First-principles data

amorphous InGaZnO4 (cooled at 270 K/ps), In atom (bonded to 6 O; 2.21 Å from the defect) at an O vacancy holding one H (charge +1; as H on metal; the missing O was bonded to 1 In and 2 Zn; nearest metals Zn at 1.8 Å, In at 2.2 Å, Zn at 2.3 Å, In at 2.8 Å and Ga at 3.1 Å) | LAK on r²SCAN geometries (remark: such values missed their lab check, which had only other elements; a learned potential made the glass; includes a lasting rearrangement of the glass; the sign means little, as η is near 1) | nuclear quadrupole interaction constant C_Q(¹¹⁵In): -208 MHz